Calculated properties

Within B3LYP-D4/C-PCM, the third intermediate in the aqueous oxidation of the Ge-Si bond of Ge(OH)3-SiH3 (a cluster model of SiGe) by H2O2 with F⁻ (3 further explicit waters, etchant at 1 mol/L, its parts already together, multistep oxidation; at this point: with the bond broken and nothing in its place) is found to have a Ge–Si(leaving group) distance of 4.360 angstrom.
the second intermediate in the aqueous cleavage of the Ge-Si bond of GeH3-SiH3 (a cluster model of SiGe) by F⁻ with NH4⁺ (3 further explicit waters, etchant at 1 mol/L, its parts already together, direct path with no adduct; at this point: with the bond broken and a new group on the center) was studied in B3LYP-D4/C-PCM, where its Ge–Si(leaving group) distance equals 4.579 angstrom.
Within B3LYP-D4/C-PCM, the intermediate in the aqueous oxidation of the Ge-Si bond of Ge(OH)3-SiH3 (a cluster model of SiGe) by peracetic acid (3 further explicit waters, etchant at 1 mol/L, multistep oxidation; at this point: with the bond broken and nothing in its place) is found to have a Ge–Si(leaving group) distance of 4.433 angstrom.
Within B3LYP-D4/C-PCM, the second transition state in the aqueous oxidation of the Ge-Si bond of Ge(SiH3)3-SiH3 (a cluster model of SiGe) by H2O2 with F⁻ (3 further explicit waters, etchant at 1 mol/L, its parts already together, multistep oxidation; at this point: Ge-O forms, Si-O forms, Ge-Si breaks and O-O breaks) is found to have a Ge–Si(leaving group) distance of 3.286 angstrom, a magnitude of the imaginary wavenumber of 493 1/cm, a length of the forming Ge–O bond of 2.686 angstrom and a ∠(incoming group···central atom–leaving group) of 72 °.